| crystal | system | theory | ¹⁴N Fermi contact hyperfine constant [MHz] | dipolar hyperfine coupling T of ¹⁴N (A∥ = A_iso + 2T) [MHz] | e²Qq/h (¹⁴N) [MHz] | atomic spin population (Voronoi partitioning) [electrons] |
|---|---|---|---|---|---|---|
| aluminium nitride | yttrium-nitrogen pair (Y_Al–Nᵢ), charge +1, spin 1, about C1 symmetry, nucleus: N with 1 N at 1.25 Å, 2 Al at 1.81 to 2.30 Å and 1 Y at 2.31 Å, part of the defect and with the most spin | DD-PBE0 on HSE06 geometries | 14.8 | -13.1 | -0.65 | 0.938 |